DFT results

[PET-OMAD-S+D3(BJ) (machine-learned potential)] Zn2GeSiAs4 [I-4]: bulk modulus K = 74 GPa
[DFT (PBEsol)] Cd2ZnSe2Te [P3m1]: hole conductivity effective mass (directional harmonic mean) = 0.153 m0, GH = 18.11 GPa, VRH Young's modulus = 48.67 GPa, c11 = 81.06 GPa, c12 = 39.36 GPa
[r²SCAN+D3(BJ)] KPtO6I [P312], +1.5% biaxial strain in the (11-20) plane: calculated band gap Eg = 2.55 eV
[DFT (PBEsol)] Ti₅SnIn₂O₂ [I4/mmm, tetragonal]: average volume per atom = 15.6 Å^3/atom
[rVV10] Ga₃Al₃TeSe₂S₃ [P31m, trigonal] (remark: without LO-TO splitting): top zone-centre optical mode = 398 1/cm
[HSE12s] NbMoSi4C6 [Pmm2]: calculated band gap Eg = 0.00 eV
[r2SCAN meta-GGA] Cd₂Hg₂SeS₂Te [Pm, monoclinic] (remark: doubtful: the gap is so narrow that the bands may be crossed or inverted): calculated band gap Eg = 0.10 eV
[DD-r²SCANH] Pb₄Sn₂SeTe₅ [P3m1, trigonal]: calculated band gap Eg = 0.77 eV
[r²SCAN+D3(BJ)] titanium trisulphide (TiS₃) [Cmcm, orthorhombic]: maximum distance from S to its first-shell neighbors = 2.643 Å
[DFT (PBEsol)] TaNi₅ [Cmmm, orthorhombic]: frequency of the lowest Γ-point optical mode (negative values denote imaginary frequencies) = 151.7 1/cm
[DFT-LDA] Pb₃Ge₂S₃Se₂ [R3m, rhombohedral] (remark: doubtful: the cells may differ in a second way, such as a distortion that only some of them made, so their differences needn't come from the stated change): calculated direct band gap = 0.449 eV
[RPA@r²SCAN] WPd₄ [I4/mmm, tetragonal]: formation energy = -0.04 eV per atom
[r²SCAN+D3(BJ)] ordered In₀.₄Ga₀.₆N [I4̄m2, tetragonal]: formation energy = -0.42 eV per atom
[PET-OMat-S (machine-learned potential)] CdSnAsSb [R3m, rhombohedral]: average volume per atom = 33.0 Å^3/atom
[MACE-MPA-0 (machine-learned potential)] Cr₅Pb [Cmmm, orthorhombic]: formation energy = 0.51 eV per atom
[HSE06 hybrid DFT] RbPtO6Cl [P312], +1% uniaxial strain along [0001]: calculated band gap Eg = 3.26 eV
[DFT (PBEsol)] CuHg2BS4 [I-4]: c33 = 99.44 GPa, c44 = 39.21 GPa, Poisson's ratio νH in the Hill approximation = 0.343, longitudinal wave speed cL in a polycrystal = 4.301 km/s, shear sound speed (polycrystalline) = 2.104 km/s, Debye temperature ΘD from the average sound velocity = 264.6 K
[HISS+SOC] VZn₂Al [P4/mmm, tetragonal]: average DOS within approximately ±0.2 eV of the Fermi level = 0.200 states/eV per atom, mean magnitude of the group velocity on the Fermi surface = 6.869 10⁵ m/s
[r2SCAN meta-GGA] KRb3Pd2H4 [Amm2], -0.8% uniaxial strain along [010]: frequency of the lowest Γ-point optical mode (negative values denote imaginary frequencies) = 38.68 1/cm
[PET-MAD-S 1.6 (machine-learned potential)] Mg₄Cu₂In [R3̄m, rhombohedral] (remark: without LO-TO splitting): top zone-centre optical mode = 282 1/cm
[DFT (PBEsol)] WMoRu₅Rh [Amm2, orthorhombic]: average DOS within approximately ±0.2 eV of the Fermi level = 0.842 states/eV per atom, GH = 190.1 GPa, VRH Young's modulus = 478.7 GPa, Poisson's ratio νH in the Hill approximation = 0.259, longitudinal wave speed cL in a polycrystal = 6.618 km/s, shear sound speed (polycrystalline) = 3.775 km/s
[r2SCAN meta-GGA] MoPdNi₂Ge₂ [P4mm, tetragonal], -1.5% uniaxial deformation along [001]: average DOS within approximately ±0.2 eV of the Fermi level = 0.797 states/eV per atom, total energy per atom referenced to zero strain = 1.548 meV/atom, uniaxial stress (+ tensile, − compressive) = -2.531 GPa
[r²SCAN+D3(BJ)] ordered Mg₀.₂₅Cd₀.₇₅Te [R3m, rhombohedral] (remark: without LO-TO splitting): top zone-centre optical mode = 267 1/cm
[vdW-DF] CuGaCl₄ [I4̄, tetragonal] (remark: doubtful: it relaxed to a cell whose proportions differ from the given one's by over 8%): effective mass of electrons = 0.67 m0